First-principles data

r²SCAN predicts that Hg₂Sr₃P₄ in #12 (remark: without LO-TO splitting) has a highest optical phonon frequency at Γ of 415 cm^-1. r²SCAN predicts that Tl₄SiGeS₁₀ in #1 (keeping the In₄SiGeS₁₀ lattice) has a calculated bandgap of 1.34 eV. MACE-MPA-0 (machine-learned potential) predicts that Ru₄ZrMg₂Ge in #123 has a volume per atom of 15.6 A^3/atom. BLYP predicts that A-type La₂O₃ (uniaxially strained by +2% along [112̄0], zero transverse strain) (remark: doubtful) has a hole effective mass (harmonic mean over directions) of 1.903 m_0. rVV10 predicts that PtVTi₂N in #123 has an electronic density of states near the Fermi level (within about 0.2 eV) of 0.762 states/eV per atom. MS-PBEl predicts that Co₂Ag₂In₃Sb₃ in #156 (uniaxially strained by -3.6% along [11̄00], zero transverse strain) has an electronic density of states near the Fermi level (within about 0.2 eV) of 0.481 states/eV per atom. vdW-DF2 predicts that SnRh₆Hf in #123 (remark: doubtful: it includes the strain energy of another functional's geometry) has an E_form of -0.26 eV per atom. DD-r2SCANH predicts that ZrPbO₃ in #38 (uniaxial strain ∥ [001]: -0.75%) has a calculated bandgap of 4.26 eV. PET-MAD-S 1.6 (machine-learned potential) predicts that Cu₂Rb₂STe in #38 has an incompressibility of 16 GPa. DFT-LDA predicts that Ba3SrFe2Se9 in P3m1 (remark: not the ground state) has a magnetization M of 0.00 μB per atom. HSE06+D3(BJ) predicts that C6H4IN3 in Fdd2 has an electron effective mass of 1.80 m_0. EAM (force field) gives CuMo in #62 (remark: doubtful: it relaxed to a cell whose proportions differ from the given one's by over 8%) a volume per atom of 14.1 A^3/atom. GGA-PBEsol predicts that Ti₆CuCo₅ in #65 (under biaxial strain of -2% in the (100) plane) has a calculated bandgap of 0.00 eV. PET-MAD-S 1.6 (machine-learned potential) gives Ge₄SSeTe₂ in #42 (remark: without LO-TO splitting) a highest optical phonon frequency at Γ of 234 cm^-1. HSE06+D3(BJ) gives C₂H₁₈HgN₂O₁₂S₂ in #2 (external pressure of 1 GPa) a calculated bandgap of 5.28 eV. r²SCAN predicts that Ag₂YSi₂ in #139 has an electronic density of states near the Fermi level (within about 0.2 eV) of 0.196 states/eV per atom, a polycrystalline shear modulus in the Voigt-Reuss-Hill approximation of 56.81 GPa, a VRH Young's modulus of 144.7 GPa, an elastic stiffness c11 of 168.0 GPa, an elastic stiffness c12 of 69.58 GPa and an elastic stiffness c13 of 75.52 GPa.